DFT results

Task: estimate the r2SCAN-D4/SMD//B3LYP-D4 result for the aqueous cleavage of the Si-C bond of SiH-CH2 at a corner of the cage Si4(CH2)6, whose other corners bear H (a cluster model of SiC) by water (extra explicit H2O: 3, medium: pure water, mechanism: associative) (remark: this method missed its lab check).
Answer: Gibbs free energy of association of the separated reactants into the reactant complex at 25 °C 21.3 kJ/mol, free energy ΔG of the reaction intermediate referenced to infinitely separated reactants (adduct, 25 °C) 170.3 kJ/mol, relative free energy of TS2 at 25 °C (Si-C cleavage and H transfer, separated reactants taken as zero) 208.7 kJ/mol and Gibbs free energy of the product complex relative to the separated reactants at 25 °C -50.8 kJ/mol

Q: What does LC-ωPBE-D3(BJ)/SMD//B3LYP-D4 give for H$_{3}$O⁺-assisted hydrolysis of Al(OH)$_{2}$(H$_{2}$O)–AsH$_{2}$ (a cluster mimicking AlAs) at the Al–As bond in water (with 3 extra water molecules treated explicitly, 1 mol L⁻¹ etchant, via hydrolysis) (remark: this method missed its lab check; includes the metal's uptake of water; the metal may hold too few waters)?
A: The Gibbs free energy of association of the separated reactants into the reactant complex at 25 °C is -12.4 kJ/mol, the free-energy level of the transition state relative to the separated reactants, Al-As bond scission with H transfer, 25 °C is 39.5 kJ/mol and the Gibbs free energy of the product complex relative to the separated reactants at 25 °C is -72.6 kJ/mol.

Q: What does LC-ωPBE-D3(BJ)/SMD//B3LYP-D4 give for Si–O bond cleavage by aqueous F⁻ in the low-k organosilicate cluster model Si(CH$_{3}$)$_{2}$(OH)-OSi(OH)$_{3}$ (extra explicit waters: 3, etchant: 1 M, mechanism: associative) (remark: this method missed its lab check)?
A: The Gibbs free energy of association of the separated reactants into the reactant complex at 25 °C is 9.4 kJ/mol, the free energy ΔG of the reaction intermediate referenced to infinitely separated reactants (adduct, 25 °C) is 63.4 kJ/mol, the ΔG(isolated reactants → transition state 2) for cleavage of the Si–O bond at 25 °C is 83.4 kJ/mol and the Gibbs free energy of the product complex relative to the separated reactants at 25 °C is 41.7 kJ/mol.

Q: What does PBE0-D3(BJ)/SMD//B3LYP-D4 give for Ge–Ge oxidation by H$_{2}$O$_{2}$(aq) in the GeH$_{2}$(GeH$_{3}$)-GeH$_{3}$ cluster model of Ge (concerted oxidation with 6 additional explicit waters, etchant concentration 1 mol L⁻¹) (remark: this method missed its lab check)?
A: The Gibbs free energy of association of the separated reactants into the reactant complex at 25 °C is 23.1 kJ/mol, the Gibbs energy barrier ΔG‡ from separated reactants, Ge-Ge and O-O rupture with 2 Ge-O bonds formed, 25 °C is 168.7 kJ/mol and the Gibbs free energy of the product complex relative to the separated reactants at 25 °C is -308.9 kJ/mol.

Task: estimate the PBE0-D3(BJ)/SMD//B3LYP-D4 result for the aqueous oxidation of the Si-Si bond of SiH-Si at a corner of a ten-atom cage cut from silicon and capped with H, as on a (111) face (a cluster model of silicon) by peracetic acid with HF (3 extra waters included explicitly, relative to the preassociated etchant at 1 M, multistep oxidation path) (remark: this method missed its lab check).
Answer: Gibbs free energy of association of the separated reactants into the reactant complex at 25 °C 19.1 kJ/mol, free energy ΔG of the reaction intermediate referenced to infinitely separated reactants (adduct, 25 °C) 101.5 kJ/mol, ΔG(TS2) vs. separated reactants (Si–O formation, Si–Si and O–O scission, H transfer, 25 °C) 105.3 kJ/mol and Gibbs free energy of the product complex relative to the separated reactants at 25 °C -421.9 kJ/mol

Task: estimate the PBE0-D3(BJ)/SMD//B3LYP-D4 result for the cleavage of the Ge–Ge bond in GeH$_{2}$(GeH$_{3}$)-GeH$_{3}$ (Ge cluster model) by HF in aqueous solution (4 additional explicit water molecules, 1 M etchant, direct pathway without adduct formation) (remark: this method missed its lab check).
Answer: Gibbs free energy of association of the separated reactants into the reactant complex at 25 °C 26.2 kJ/mol and Gibbs free energy of the product complex relative to the separated reactants at 25 °C 51.5 kJ/mol

Task: estimate the PBE0-D3(BJ)/SMD//B3LYP-D4 result for the aqueous ScF$_{2}$(H$_{2}$O)-NHSc(OH)$_{2}$(H$_{2}$O) + HCl reaction (Sc–N cleavage, ScN cluster model) (explicit solvation by 3 extra waters, 1 molar etchant in preassociated form, bond from metal to entering group formed first) (remark: this method missed its lab check; includes the metal's uptake of water; the metal may hold too few waters; forms with a further bridge, which can be much lower, were left out).
Answer: Gibbs free energy of association of the separated reactants into the reactant complex at 25 °C -108.4 kJ/mol, Gibbs free energy of the first transition state (Sc-Cl bond formation) relative to the separated reactants at 25 °C -83.4 kJ/mol, G(intermediate) − G(separated reactants) at 25 °C (bond intact, new non-aqua ligand on the metal) -108.1 kJ/mol, Gibbs free energy of TS2 (Sc–N bond cleavage with H transfer) relative to the separated reactants at 25 °C -58.3 kJ/mol and Gibbs free energy of the product complex relative to the separated reactants at 25 °C -166.9 kJ/mol

Task: estimate the r2SCAN-D4/SMD//B3LYP-D4 result for Si nitride Si-N scission by HF (SiF$_{3}$-N(SiH$_{3}$)$_{2}$ cluster, aqueous phase) (extra explicit waters: 4, etchant: 1 M, mechanism: associative) (remark: this method missed its lab check).
Answer: Gibbs free energy of association of the separated reactants into the reactant complex at 25 °C 32.4 kJ/mol, Gibbs free energy of the first intermediate (adduct) relative to the separated reactants at 25 °C -11.0 kJ/mol, G(TS2) − G(separated reactants) for H transfer at 25 °C 11.2 kJ/mol, G$_{rel}$ of intermediate 2 (adduct, 25 °C, reference: reactants at infinite separation) 6.1 kJ/mol, ΔG(TS3, Si–O formation) vs. separated reactants at 25 °C 17.8 kJ/mol and G(INT3, adduct) − G(separated reactants) at 25 °C -31.5 kJ/mol